Calculated properties

[PBEsol on HSE06 geometries] alpha-alumina in R-3c, missing Al atom adjacent to a H interstitial (v_{Al}–H_{i}), charge -1, spin 1/2, about C1 symmetry, nucleus: Al with 6 O at 1.82 to 1.98 Å, 1.93 Å from the atom with the most spin: quadrupole coupling eQVzz/h of ²⁷Al = 3.32 MHz, net spin on the atom (in its Voronoi cell) = -0.003 electrons